crystal, space group, theory, CBM effective mass [mₑ]
Pb3Zn3PoO14P2, No. 150, r2SCAN, 22.00
CuCeSe2, No. 14, r2SCAN, 6.60